Computed values

[MACE-MPA-0 (machine-learned potential)] Zr5C4 (R-3m): Voigt–Reuss–Hill shear modulus = 112.1 GPa, Hill-averaged Young's modulus = 281.9 GPa, C11 = 410.1 GPa, C12 = 118.5 GPa, C13 = 99.59 GPa, C33 = 308.5 GPa
[EAM (force field)] W2Mo5Co (Pmmm): Voigt–Reuss–Hill shear modulus = 117.1 GPa, Hill-averaged Young's modulus = 306.5 GPa, VRH Poisson's ratio = 0.309, speed of sound (longitudinal, polycrystalline) = 5.888 km s⁻¹, isotropic aggregate V_S = 3.095 km s⁻¹, Debye temperature (elastic) = 414.2 K
[MACE-MPA-0 (machine-learned potential)] Hf3Fe2Cu (P4/mmm): Voigt–Reuss–Hill shear modulus = 59.19 GPa, Hill-averaged Young's modulus = 154.8 GPa, C11 = 219.9 GPa, C12 = 78.90 GPa, C13 = 96.91 GPa, C33 = 222.8 GPa
[MACE-MPA-0 (machine-learned potential)] Ge7Si6C3 (R3m): Voigt–Reuss–Hill shear modulus = 38.81 GPa, Hill-averaged Young's modulus = 101.8 GPa, C11 = 135.6 GPa, C12 = 59.80 GPa, C13 = 58.92 GPa, C33 = 188.9 GPa
[PET-MAD-S 1.6 (machine-learned potential)] Zr6N6TeS2 (P-31m): Voigt–Reuss–Hill shear modulus = 73.15 GPa, Hill-averaged Young's modulus = 188.0 GPa, C11 = 251.9 GPa, C12 = 131.6 GPa, C13 = 82.21 GPa, C33 = 227.3 GPa
[PET-OMat-S (machine-learned potential)] InScSe2 (P4/mmm): Voigt–Reuss–Hill shear modulus = 19.89 GPa, Hill-averaged Young's modulus = 53.41 GPa, C11 = 79.50 GPa, C12 = 53.66 GPa, C13 = 32.04 GPa, C33 = 115.1 GPa
[SevenNet-0 (machine-learned potential)] In5GaP3Sb3 (P3m1): Voigt–Reuss–Hill shear modulus = 13.22 GPa, Hill-averaged Young's modulus = 35.75 GPa, C11 = 59.30 GPa, C12 = 29.91 GPa, C13 = 29.28 GPa, C33 = 66.92 GPa
[EAM (force field)] TaWNiAl (F-43m): Voigt–Reuss–Hill shear modulus = 31.08 GPa, Hill-averaged Young's modulus = 86.98 GPa, C11 = 159.0 GPa, C12 = 136.5 GPa, C44 = 59.48 GPa, VRH Poisson's ratio = 0.399
[PET-OMat-S (machine-learned potential)] Ti2MnRh2NiGa2 (P-4m2): Voigt–Reuss–Hill shear modulus = 69.92 GPa, Hill-averaged Young's modulus = 185.8 GPa, C11 = 290.7 GPa, C12 = 103.9 GPa, C13 = 151.7 GPa, C33 = 231.2 GPa
[PBEsol] PbGeSeO6 (P312), on the lattice of PbGeTeO6: Voigt–Reuss–Hill shear modulus = 48.86 GPa, Hill-averaged Young's modulus = 122.9 GPa, C11 = 206.7 GPa, C12 = 73.54 GPa, C13 = 37.01 GPa
[SevenNet-0 (machine-learned potential)] Ti3S (P6_322), at the lattice parameters of Zr3S (remark: doubtful: it relaxed to a cell whose proportions differ from the given one's by over 8%): Voigt–Reuss–Hill shear modulus = 16.90 GPa, Hill-averaged Young's modulus = 42.26 GPa, C11 = 43.20 GPa, C12 = 21.12 GPa, C13 = 14.13 GPa, C33 = 71.79 GPa
[PET-OMat-S (machine-learned potential)] In2Al2AsSb3 (Fmm2): Voigt–Reuss–Hill shear modulus = 24.57 GPa, Hill-averaged Young's modulus = 62.52 GPa, VRH Poisson's ratio = 0.273, Vickers hardness predicted by an empirical model = 3.710 GPa, speed of sound (longitudinal, polycrystalline) = 4.049 km s⁻¹, isotropic aggregate V_S = 2.264 km s⁻¹
[MACE-MPA-0 (machine-learned potential)] Co8InGeAl6 (Fmmm): Voigt–Reuss–Hill shear modulus = 94.93 GPa, Hill-averaged Young's modulus = 242.2 GPa, VRH Poisson's ratio = 0.276, speed of sound (longitudinal, polycrystalline) = 6.592 km s⁻¹, isotropic aggregate V_S = 3.668 km s⁻¹, Debye temperature (elastic) = 530.1 K
[PET-OMat-S (machine-learned potential)] Ca2CuGa3Al4 (P-4m2): Voigt–Reuss–Hill shear modulus = 27.86 GPa, Hill-averaged Young's modulus = 72.34 GPa, C11 = 95.98 GPa, C12 = 34.55 GPa, C13 = 38.61 GPa, C33 = 127.8 GPa
[MACE-MPA-0+D3(BJ) (machine-learned potential)] Pb2Nd2ZnW2O12 (R-3): Voigt–Reuss–Hill shear modulus = 50.63 GPa, Hill-averaged Young's modulus = 133.2 GPa, C11 = 206.8 GPa, C12 = 114.7 GPa, C13 = 68.46 GPa, C33 = 177.0 GPa
[PET-OMat-S (machine-learned potential)] Ca2Pt2In (Immm): Voigt–Reuss–Hill shear modulus = 29.01 GPa, Hill-averaged Young's modulus = 77.04 GPa, VRH Poisson's ratio = 0.328, speed of sound (longitudinal, polycrystalline) = 3.673 km s⁻¹, isotropic aggregate V_S = 1.858 km s⁻¹, Debye temperature (elastic) = 217.7 K